DFT results

formula, system, functional, remark, result
"Si(100)-(2×1), with one F on each dimer atom", "etch step (*Si)2(*SiF)SiF + HF(g) → (*Si)(*SiF)SiF2 + *SiH (HF breaking the Si-Si back bond; doped with As; As in place of a subsurface Si, two bonds from the site), 1.18 nm² cell", r²SCAN+rVV10, "a state is metallic, and so sensitive to the k-mesh; for very heavy doping, and the dopant's effect is uncertain by about 0.1 eV; its k-points omit Γ, so the gap may be too wide", "calculated energy gap Eg of the thin slab with its surface states after reaction, before product desorption 0.00 eV"
"OH-terminated SiO₂(101) (α-cristobalite, single silanols, 4.9 OH nm⁻²)", "etch step (*NH)(*O)2SiF + CH3F(g) → (*NH)(*O)SiF2 + *OCH3 (CH3F breaking the Si-O back bond; NH in place of one of the site's O neighbours), A_cell = 1.63 nm²", HSE06-D3(BJ)//r²SCAN+rVV10, -, "calculated Eg of the thin slab before reaction, surface states included 6.91 eV; vacuum-referenced highest occupied eigenvalue of the slab prior to the step -8.25 eV; LUMO level of the slab before the etch step (E_vac = 0) -1.34 eV; calculated thin-slab band gap including surface states at the transition state 3.01 eV; calculated energy gap Eg of the thin slab with its surface states after reaction, before product desorption 6.76 eV"